{"formula": "Ca2Co3Cd", "sg": "R-3m, No. 166", "xc": "r2SCAN+rVV10", "ΔHf [eV per atom]": 0.10}
{"formula": "CmPt2", "sg": "Fd-3m, No. 227", "xc": "LDA", "remark": "without LO-TO splitting", "ω_max(Γ) [cm⁻¹]": 239}
{"formula": "HfFe2Pd9", "sg": "P4/mmm, No. 123", "case": "+2% (110) biaxial strain", "xc": "mTASK", "magnetization M [μ_B/atom]": 0.77}
{"formula": "NaBrF6", "sg": "R-3m, No. 166", "xc": "GGA-PBEsol", "ΔHf [eV per atom]": -1.50}
{"formula": "Al3B4N7", "sg": "R3m, No. 160", "case": "under uniaxial strain of -1% in the [11-20] direction", "xc": "r²SCAN", "c [Å]": 48.28, "ρ [g cm⁻³]": 3.374, "mean nearest-neighbour (NN) spacing [Å]": 1.615, "d_min(B–first shell) [Å]": 1.520, "d_max from B to its first coordination shell [Å]": 1.727, "⟨ε⊥⟩ [%]": 0.234}
{"formula": "In2Ga3P4As", "sg": "Cm, No. 8", "case": "under 6 GPa", "xc": "TASK", "calculated minimum direct energy gap [eV]": 2.216}
{"formula": "Ti4IrNi3", "sg": "R-3m", "xc": "HSE03", "volume per atom [Å³/atom]": 13.7}
{"formula": "nickel tantalate (NiTa2O6)", "sg": "Cmmm, No. 65", "xc": "r²SCAN", "remark": "not the ground state; doubtful", "conduction-band effective mass [m₀]": 0.87}
{"formula": "Ga8P7Sb", "sg": "I-42m, No. 121", "xc": "TASK", "calculated minimum direct energy gap [eV]": 2.116}
{"formula": "V5Ge", "sg": "P-62m, No. 189", "case": "lattice parameters set to Ti5Ge values", "xc": "HISS", "calculated Eg [eV]": 0.00}
{"formula": "Ag7Cu", "sg": "Fm-3m, No. 225", "xc": "N12-SX", "average DOS within approximately ±0.2 eV of the Fermi level [states/eV per atom]": 0.262}
{"formula": "Cr2NbWN4", "sg": "P3m1, No. 156", "xc": "GGA-PBEsol", "volume per atom [Å³/atom]": 10.9}
{"formula": "LiLa2RuO6", "sg": "C2/m", "xc": "BLYP+SOC", "magnetization M [μ_B/atom]": 0.30}
{"formula": "MnAl2Pb", "sg": "P6_3/mmc, No. 194", "xc": "GGA-PBEsol", "ρ [g cm⁻³]": 7.685, "mean nearest-neighbour (NN) spacing [Å]": 2.518, "lattice constant a [Å]": 4.473, "c [Å]": 7.885, "⟨dNN⟩ (Pb site, 3-fold coordination) [Å]": 2.582}
{"formula": "thortveitite-type Sc2Ge2O7", "sg": "C2/m", "xc": "r²SCAN", "median optical transition energy [eV]": 9.232}
{"formula": "Pb2CoNbO6", "sg": "Fm-3m, No. 225", "xc": "GGA-PBEsol", "ΔHf [eV per atom]": -1.71}
{"formula": "Co2Cu4AgMg", "sg": "Pmm2, No. 25", "case": "lattice parameters set to Co2Cu4AgAl values", "xc": "GGA-PBEsol", "mean nearest-neighbour (NN) spacing [Å]": 2.489, "⟨dNN⟩ (Mg site, 12-fold coordination) [Å]": 2.609}
{"formula": "Mg2BeCd3Te6", "sg": "P3m1, No. 156", "xc": "r2SCANh", "calculated minimum direct energy gap [eV]": 2.134}
{"formula": "SrTaO3", "sg": "I4/mcm, No. 140", "case": "under uniaxial strain of +0.5% in the [110] direction", "xc": "GGA-PBEsol", "average DOS within approximately ±0.2 eV of the Fermi level [states/eV per atom]": 0.242, "strain-induced change in total energy [meV/atom]": 0.265, "uniaxial stress (tension positive) [GPa]": 1.587}
{"formula": "C4H9NO4Se", "sg": "Pc, No. 7", "case": "under 1 GPa", "xc": "rVV10", "volume per atom [Å³/atom]": 9.3}
{"formula": "CrTi2NbN4", "sg": "Cm, No. 8", "case": "spiral order, spins rotating in 120° steps", "xc": "r²SCAN", "magnetization M [μ_B/atom]": 0.00}
{"formula": "VCu3", "sg": "Pmmn, No. 59", "xc": "MACE-MPA-0 (machine-learned potential)", "volume per atom [Å³/atom]": 12.6}
{"formula": "PbSn2ZnTe4", "sg": "Pmm2", "xc": "GGA-PBEsol", "volume per atom [Å³/atom]": 29.9}
{"formula": "Ag3Sn4", "sg": "R-3m, No. 166", "case": "lattice parameters set to Ag3Al4 values", "xc": "GGA-PBEsol", "mean nearest-neighbour (NN) spacing [Å]": 2.685, "⟨dNN⟩ (Sn site, 12-fold coordination) [Å]": 2.883}